Computed values

Task: estimate the PET-MAD-S 1.6 (machine-learned potential) result for W2NbSi6 (C2/m, no. 12).
Answer: V/N 14 A^3/atom